{"formula": "Sc2Ga3AlN6 (scandium gallium aluminum nitride)", "sg": "C2/m", "case": "(100) facet, 13.6 Å film", "xc": "HSE06", "conduction band minimum below the vacuum level [eV]": 2.5}
{"formula": "Ba2Se3 (barium selenide)", "sg": "I4_1md", "case": "(110) facet, 12.8 Å film", "xc": "PBEsol", "conduction band minimum below the vacuum level [eV]": 3.6}